First-principles data

| crystal | space group | system | theory | remark | result |
|---|---|---|---|---|---|
| H transfer from adsorbed CH3C(CH2)NCH to the Ni/Si-terminated NiSi(010) surface (unit cell with b < a < c) to give CH2C(CH2)NCH* and H* | - | - | optB88-vdW//rev-vdW-DF2 | the same calculation in rev-vdW-DF2 missed its lab check | activation energy from the adsorbed reactant 1.01 eV |
| alpha-Al2O3 | R-3c | Os on Al's site, charge +2, spin 3/2, about C3 symmetry, nucleus: O with 3 Al at 1.90 to 2.07 Å and 1 Os at 1.91 Å, 1.91 Å from the atom with the most spin, mean of 3 alike | r2SCAN on HSE06 geometries | in a test radical the isotropic part was over 25% off the all-electron value | ¹⁷O isotropic hyperfine coupling constant -8.63 MHz; ¹⁷O anisotropic HFCC A_aniso (A∥ = A_iso + 2A_aniso) 4.83 MHz |
| Co(CH2CHCH2)(CO)3* dissociation to Co(CH2CHCH)(CO)3* + H* at the (0001) surface of cobalt | - | - | RPBE//rev-vdW-DF2 | it probably has a faster way to split | ETS relative to the gas-phase reactant 0.43 eV |
| Ni(CH2CHCH2) adsorbed on Ni-terminated δ-Ni2Si(100) (axes b < a < c) precovered with 8.6 SiCl per nm² | - | 1.05 nm² cell | r2SCAN+rVV10//rev-vdW-DF2 | the same calculation in rev-vdW-DF2 missed its lab check on clean surfaces; the layer rearranges into a lower form than its reference; it binds differently on the clean surface | change in E_ads with respect to the pristine surface (positive = less strongly bound) 2.03 eV |
| the gas-phase ligand exchange Ti(CH3)Cl3 + AlH(CH3)2 → TiHCl3 + Al(CH3)3 | - | - | ωB97M-V//ωB97X-D3(BJ) | not checked against measurements | enthalpy change of the reaction at 298 K 13.8 kJ mol⁻¹; ΔrG(100 °C, 1 bar) 14.7 kJ mol⁻¹; ΔrG(200 °C, 1 bar) 15.4 kJ mol⁻¹; ΔrG(300 °C, 1 bar) 16.2 kJ mol⁻¹; ΔrG(400 °C, 1 bar) 17.1 kJ mol⁻¹ |
| free-standing (001) slab of monoclinic (P21/c) HfO2 with 6 cation layers | - | 2×1 cell, bare, doped with 1 N for O and 1 F for O per 53 Å² cell, dopants in the outermost cation layer | r2SCAN+rVV10 | not checked against measurements | d_min(N–F) 3.35 Å; average change in bond vectors far from the dopants 0.01 Å |
| a shorted capacitor of tetragonal (P4mm) KNbO3 (001) between Rh-ended RhAl(001) electrodes | - | 16 cation planes thick, ending in NbO2 below and KO above, CsCl-type RhAl strained to fit the film, abrupt single-domain model, polarized toward the top interface, reached by spontaneous reversal from the opposite polarity | TASK on r2SCAN+rVV10 geometries | not checked against measurements; the electrode is strained by up to 5.6%; sensitive to the k-mesh; carriers spilled into the film in r2SCAN+rVV10, so barriers and fields reflect a pinned band edge, not the interface | out-of-plane E-field in the film (negative if depolarizing) -1.1 MV/cm |
| the first transition state in the aqueous cleavage of the Ge-Ge bond of Ge(OGeH3)2(GeH3)-GeH3 (a cluster model of germanium under its native oxide) by OH⁻ | - | 3 further explicit waters, etchant at 1 mol/L, associative path; at this point: Ge-O forms | B3LYP-D4/C-PCM | - | Ge-Ge bond distance (bond to the leaving group) 2.450 Å; unsigned wavenumber of the imaginary mode 82 cm^-1; bond-forming Ge–O distance 3.298 Å; ∠(incoming group···central atom–leaving group) 73 deg |
| a-Ga-Zn-O (cation ratio Ga:Zn = 1:1) | - | O atom (of a hydroxyl; neighbours Ga at 1.93 Å (which has 5 O), Zn at 2.02 Å (5 O), Zn at 2.14 Å (4 O); H at 0.983 Å; 0.98 Å from the defect) at interstitial H (charge +1; as a hydroxyl; nearest metals Zn at 2.3 Å, Ga at 2.6 Å, Ga at 2.6 Å, Zn at 2.6 Å and Zn at 2.7 Å) | LAK on r2SCAN geometries | such values missed their lab check; a learned potential made the glass | ¹⁷O QCC (C_Q) -5.67 MHz; asymmetry parameter η of the electric field gradient tensor 0.42 |
| ligand redistribution Ni(C2H5)Cl(g) + Zn(C2H5)2(g) → Ni(C2H5)2(g) + Zn(C2H5)Cl(g) | - | - | PW6B95-D3(BJ)//ωB97X-D3(BJ) | not checked against measurements | enthalpy change of the reaction at 298 K -39.2 kJ mol⁻¹ |
| free sheet of graphene | - | one impact of a neutral 25 eV Ar atom, incident along the normal, on a line that passes 0.76 Å from C at the top and 0.86 Å from C at the top, slab at 0 K, at the moment of the greatest force on the projectile | r2SCAN molecular dynamics | one trajectory, not a mean | instantaneous force on the projectile 23.6 eV/Å; distance between the projectile and the nearest C atom 1.71 Å; projectile depth below the topmost host atom (negative if above) -1.15 Å; projectile kinetic energy 6.70 eV |
| clean Ir(111) | - | band of the rock of CH2 bonded to C and Zn (mixed with the rock of CH3 bonded to C; one mode per cell) at the reacting site before the step ZnEt* → Zn* + Et* (earlier: ZnEt2 dissociates at its bond to Et), 1.0 nm² cell | rev-vdW-DF2 | such values missed their lab check in r2SCAN+rVV10 | harmonic wavenumber 610 cm^-1 |
| a 4-atom Co cluster on α-cristobalite SiO2(101) with 4.9 single silanols per nm² | - | unreacted with the surface | r2SCAN+rVV10 | this method missed its lab check; may include a change of the surface itself; rests on an intact structure that is metastable against reacting with the surface; the flat form isn't level | ΔE(upright or heaped − flat-lying) -0.29 eV |
| heavily tin-doped InN (P63mc, 6.25% of the indium replaced, 2.0×10²¹ dopant atoms/cm³) | - | periodic array of neutral dopants, at the undoped r2SCAN lattice, no spin-orbit coupling | HSE06 on r2SCAN geometries | not checked against measurements | rigid-band EF − E_CBM of the pure host at equal electron concentration 2.099 eV; DOS(EF) of the pristine host under equivalent rigid-band electron doping 2.7e+21 per eV per cm³ |
| product complex of the gas-phase protolysis Ru(C2H5)Cp(CO)2 + CH3CH2OH → Ru(CH3CH2O)(C2H5)(CO)2 + CpH | - | singlet | ωB97X-D3(BJ) | - | separation of the hydrogen and carbon atoms between which the reaction forms a bond 1.10 Å; Mayer bond order of the H–C bond formed in the reaction 0.92 |
| cobalt disilicide | Fm-3m | added Sn atom, having taken the site of one Si, which it pushed off | r2SCAN + defect scattering theory | not checked against measurements; less reliable, as a host atom has left its site | residual resistivity per atomic percent in the dilute limit 17.6 μΩ cm per at.% |
| bixbyite indium oxide | - | substitutional bismuth impurity at the indium site (BiIn), C2-symmetric In site, charge +2, no free-carrier scattering, 1e20 defects/cm³ | r2SCAN + T-matrix and Boltzmann transport | this method missed its lab check on dopants that give free carriers; the defect's scattering is probably a little low | phonon thermal conductivity at 300 K with defect-induced force-constant changes but no mass difference 12.9 W/mK |
| niobium diboride | P6/mmm | oxygen at an interstitial site (O_i), most stable site, O next to 2 B, O taken from O2 gas | r²SCAN | not checked against measurements; the real crystal is probably full of vacancies, unlike this ideal one | energy of solution ΔE_sol (ZPE not included) 1.66 eV; heat of solution with zero-point correction 1.74 eV |
| 3C-SiC | F-43m | Ca on C's site, charge +2, Ca relaxed off the site, no free-carrier scattering, 1e20 defects/cm³, 300 K, relaxation-time approximation | r2SCAN + T-matrix and Boltzmann transport | this method missed its lab check on dopants that give free carriers; the defect's scattering is probably a little low; may not be converged in the phonon mesh | phonon frequency f_50 at 50% of the accumulated κph 1.9 THz; phonon mean free path at 50% cumulative thermal conductivity 4200 nm |
| β-ZrF4(100) | - | ligand transfer F* + Al(C2H5)3 → C2H5* + AlF(C2H5)2, which hands C2H5 to a top Zr atom (originally bonded to 6 F), 1.54 nm² cell | r2SCAN+rVV10 | the product has a lower form | length of the newly formed C-Zr bond in the product 2.23 Å |
| the reaction Si(CH3)2(OC(CF3)(CHC(CF3)(O)))* → Si(CH3)(OC(CF3)(CHC(CF3)(O)))* + CH3* on Cu(111) | - | - | harmonic transition-state theory on r2SCAN+rVV10//rev-vdW-DF2 | the same calculation in rev-vdW-DF2 missed its lab check on barriers | log10 k_fwd (s⁻¹) at 200 °C 2.5; log10 k_fwd (s⁻¹) at 300 °C 4.3; log10 k_fwd (s⁻¹) at 400 °C 5.6; log10 kb (s⁻¹ per site, unit coverages) at 300 °C 9.3 |
| the reaction AlH2Cl* → AlHCl* + H* on Al/Ru-terminated RuAl(110) | - | - | rev-vdW-DF2 | this method missed its lab check | activation energy from the adsorbed reactant 0.02 eV; ETS relative to the gas-phase reactant -3.81 eV |
| La,P co-doped antipolar orthorhombic Pbca HfO2 with 9.38% La and 9.38% P on the cation sites | - | stress-free, one quasi-random Hf26La3P3O64 cell | GGA-PBEsol | not checked against measurements | relative energy (monoclinic phase = 0) 70.7 meV per formula unit |
| gaseous SiH2(NH2) | - | name: amidodihydridosilicon | binary-encounter-Bethe (BEB) theory on G0W0 levels//ωB97X-D3(BJ) | not checked against measurements | electron energy at the ionization cross section maximum 64 eV |
| fluorinated (010)-oriented beta-phase Ga2O3, fluorine areal density 11.6×10¹⁴ cm⁻² | - | ligand transfer F* + SOCl2 → Cl* + SOFCl, which hands Cl to a top Ga atom (originally bonded to 3 F and 2 O), 1.37 nm² cell | HSE06-D3(BJ)//r2SCAN+rVV10 | not checked against measurements; the surface is metastable, as it has a lower form | adsorption energy of the reactant in the initial state, negative when bound -1.09 eV; reaction energy from the separated reactants to the separated products -0.40 eV; reaction energy to the adsorbed products, referenced to the separated reactants, excluding desorption -0.85 eV; desorption energy of the volatile product 0.44 eV; ΔE (separated reactants → separated products, most stable surface structure found) -0.55 eV |
| amorphous Si3N4 with NH2 and NH surface densities of 4.3 and 4.3 nm⁻² | - | etch step (*N)Si(OH)3 + H2O(g) → *NH + Si(OH)4(g) (H2O breaking the last Si-N back bond; once the site has reacted with 2 H2O), at the Si that starts bonded to O at 1.62, O at 1.64, O at 1.64 and N at 1.75 Å, whose 1.75 Å bond breaks, 1.16 nm² cell | HSE06-D3(BJ)//r2SCAN+rVV10 with a ωB97M-V cluster correction | not checked against measurements; one patch of a glass that a learned potential made; one site of one small amorphous model; the surface is metastable, as it has a lower form | energy of adsorption before reaction (negative = favourable) -0.56 eV |
| Al substituting for Si at the (114)[1-10] symmetric tilt grain boundary in C11b WSi2 | - | substituting on the most open Si site, one solute atom per 0.82 nm² | r²SCAN | not checked against measurements | energy of the segregated solute minus that of the solute on a substitutional site in bulk WSi2 0.20 eV |
| a-In-Ga-O (cation ratio In:Ga = 1:5) | - | Ga atom (with a share of the trapped electrons; neighbours O at 1.89, 1.90 and 1.92 Å; nearest metal In at 2.66 Å; 1.52 Å from the defect) at an O vacancy (charge 0; the missing O was bonded to 1 In and 2 Ga; nearest metals Ga at 1.5 Å, In at 1.8 Å, Ga at 2.3 Å, Ga at 3.2 Å and Ga at 3.4 Å) | r2SCAN ΔSCF | not checked against measurements; a learned potential made the glass | Ga 2p core-level shift (CLS) from the mean Ga binding energy in the pristine film -0.34 eV |
| amorphous SiO2 on amorphous InGaZnO4 | - | Ga atom (bonded to 4 O at 1.81 to 2.05 Å and 1 Cl at 2.39 Å; bonded to the added Cl; 2.4 Å into the amorphous InGaZnO4 from the interface) at an O vacancy with added Cl (charge +1; 3.3 Å into the amorphous InGaZnO4 from the interface) in a stack | r2SCAN ΔSCF on HSE06 geometries | atoms' shifts narrowly missed their lab check; one small model of the interface; includes a wider rearrangement of the stack | Ga 2p BE shift (reference: mean peak position inside the amorphous InGaZnO4, defect absent) 0.74 eV |
| InSb (F-43m) with Zn on 3.12% of the In sites (4.5×10²⁰ cm⁻³) | - | periodic array of neutral dopants, at the undoped r2SCAN+rVV10 lattice, no spin-orbit coupling | TASK on r2SCAN geometries | the same calculation in HSE06 missed its lab check | BM shift (undoped host, RBA, same hole density p) 0.407 eV; conductivity effective mass of the undoped host with the same number of holes in the rigid-band model 0.362 mₑ; unscreened plasma energy of the undoped host in the rigid-band approximation at the same hole concentration 1.31 eV |
| gas-phase dissociation SbH(NEtMe)2 → SbH(NEtMe) + NEtMe | - | - | CCSD(T)//ωB97X-D3(BJ) | not checked against measurements | ΔE_diss(0 K) 2.23 eV |
| a-In-Zn-O (cation ratio In:Zn = 2:1) | - | O atom (bonded to 3 In and 1 Zn; 3.28 Å from the defect) at an O vacancy holding one H (charge +1; as H on metal; the missing O was bonded to 3 In and 1 Zn; nearest metals In at 2.3 Å, In at 2.4 Å, In at 2.4 Å, Zn at 2.7 Å and In at 2.9 Å) | r²SCAN | such values missed their lab check; a learned potential made the glass; the structure isn't a minimum in HSE06; includes a lasting rearrangement of the glass | ¹⁷O QCC (C_Q) 2.26 MHz; asymmetry parameter η of the electric field gradient tensor 0.85 |